Computed values

At the PBEsol level, Li2MnSiSe4 [I-42m] (+0.75% (001) biaxial strain) shows a harmonic average of the effective mass of holes over crystal directions of 0.675 m0, a max. atomic spin moment ms of 4.206 μ_B, an E(ε) − E(0) of 0.455 meV per atom and an average of the two in-plane principal stresses (tension taken as positive) of 0.453 GPa.